With harmonic transition-state theory on optB88-vdW//rev-vdW-DF2, we obtain for the reaction CH3N(CH2)CH3* → CH3N(CH)CH3* + H* on Ru(0001) (remark: the same calculation in rev-vdW-DF2 missed its lab check on barriers) a decadic logarithm of the forward rate coefficient in s⁻¹ at 200 °C of 10.0, a decadic logarithm of the forward rate coefficient in s⁻¹ at 300 °C of 10.6, a decadic logarithm of the forward rate coefficient in s⁻¹ at 400 °C of 11.0 and a 300 °C reverse rate constant per site at unit coverages, log10(k/s⁻¹) of 7.7.
Calculations on the elementary step CH3CNH* + * → CH2CNH* + H* on Rh(111) with harmonic transition-state theory on r2SCAN+rVV10//rev-vdW-DF2 (remark: the same calculation in rev-vdW-DF2 missed its lab check on barriers; the slab's lower magnetic state isn't used) yield a decadic logarithm of the forward rate coefficient in s⁻¹ at 200 °C of 5.6, a decadic logarithm of the forward rate coefficient in s⁻¹ at 300 °C of 6.8, a decadic logarithm of the forward rate coefficient in s⁻¹ at 400 °C of 7.7 and a 300 °C reverse rate constant per site at unit coverages, log10(k/s⁻¹) of 6.9.
Calculations on the surface reaction Pt(CH2CHCH2)(CH2CCH2)_ads → Pt(CH2CHCH2)_ads + CH2CCH2_ads over Pt(111) with harmonic transition-state theory on RPBE//rev-vdW-DF2 (remark: the saddle has no imaginary mode on a rigid slab) yield a decadic logarithm of the forward rate coefficient in s⁻¹ at 200 °C of 8.6, a decadic logarithm of the forward rate coefficient in s⁻¹ at 300 °C of 9.4, a decadic logarithm of the forward rate coefficient in s⁻¹ at 400 °C of 9.9 and a 300 °C reverse rate constant per site at unit coverages, log10(k/s⁻¹) of 8.6.
With harmonic transition-state theory on rev-vdW-DF2, we obtain for adsorbed BCl + adsorbed H → adsorbed HCl + adsorbed B over Mo(110) (remark: this method missed its lab check on barriers; probably too high; only an estimate, as no saddle converged) a 200 °C forward rate constant per site at unit coverages, log10(k/s⁻¹) of -7.0, a 300 °C forward rate constant per site at unit coverages, log10(k/s⁻¹) of -3.2, a 400 °C forward rate constant per site at unit coverages, log10(k/s⁻¹) of -0.5 and a 300 °C reverse rate constant per site at unit coverages, log10(k/s⁻¹) of 11.7.
With harmonic transition-state theory on RPBE//rev-vdW-DF2, we obtain for the surface reaction CHCO_ads → CH_ads + CO_ads over Ir(111) a decadic logarithm of the forward rate coefficient in s⁻¹ at 200 °C of 9.6, a decadic logarithm of the forward rate coefficient in s⁻¹ at 300 °C of 10.3, a decadic logarithm of the forward rate coefficient in s⁻¹ at 400 °C of 10.8 and a 300 °C reverse rate constant per site at unit coverages, log10(k/s⁻¹) of -2.4.
With harmonic transition-state theory on optB88-vdW//rev-vdW-DF2, we obtain for Al–Cl bond cleavage in Al(N(CH3)2)2Cl* to give Al(N(CH3)2)2* and Cl* on the Al-terminated (100) surface of RuAl (remark: the same calculation in rev-vdW-DF2 missed its lab check on barriers) a decadic logarithm of the forward rate coefficient in s⁻¹ at 200 °C of 5.9, a decadic logarithm of the forward rate coefficient in s⁻¹ at 300 °C of 7.2, a decadic logarithm of the forward rate coefficient in s⁻¹ at 400 °C of 8.1, a 300 °C reverse rate constant per site at unit coverages, log10(k/s⁻¹) of 10.9 and a log10 of the reactive sticking coefficient at 300 °C of 0.0.
With harmonic transition-state theory on optB88-vdW//rev-vdW-DF2, we obtain for the MoSi2(110) surface step SiH3Cl(a) → SiH2Cl(a) + H(a) (tetragonal phase, Mo/Si-terminated) (remark: the same calculation in rev-vdW-DF2 missed its lab check on barriers; it probably has a faster way to split) a decadic logarithm of the forward rate coefficient in s⁻¹ at 200 °C of 11.3, a decadic logarithm of the forward rate coefficient in s⁻¹ at 300 °C of 11.6, a decadic logarithm of the forward rate coefficient in s⁻¹ at 400 °C of 11.8, a 300 °C reverse rate constant per site at unit coverages, log10(k/s⁻¹) of 11.9 and a log10 of the reactive sticking coefficient at 300 °C of 0.0.
Calculations on the reaction CH3CHCO* + O* → CH2CHCO* + OH* on the Co(0001) surface with harmonic transition-state theory on RPBE//rev-vdW-DF2 yield a 200 °C forward rate constant per site at unit coverages, log10(k/s⁻¹) of -1.9, a 300 °C forward rate constant per site at unit coverages, log10(k/s⁻¹) of 0.6, a 400 °C forward rate constant per site at unit coverages, log10(k/s⁻¹) of 2.5 and a 300 °C reverse rate constant per site at unit coverages, log10(k/s⁻¹) of 3.1.
With harmonic transition-state theory on RPBE//rev-vdW-DF2, we obtain for the reaction Mo(NH3)I* → MoI* + NH3* on Mo/N-terminated β-Mo2N(001) a decadic logarithm of the forward rate coefficient in s⁻¹ at 200 °C of 3.4, a decadic logarithm of the forward rate coefficient in s⁻¹ at 300 °C of 5.1 and a decadic logarithm of the forward rate coefficient in s⁻¹ at 400 °C of 6.2.